First-principles data

Within DFT (PBEsol), Ga3AlNAs3 (Pmm2) is found to have a mean density of states in a window of roughly ±0.4 eV centred on E_F of 0.061 states/eV per atom.
Within HSE06 hybrid DFT, Pt8Co(100) surface (No. 139) (8.2 Å film) is found to have a mean density of states in a window of roughly ±0.2 eV centred on E_F of 0.576 states/eV per atom, a spin polarisation near the Fermi level of -20.82 % and a largest atomic spin magnetic moment of 2.518 μ_B.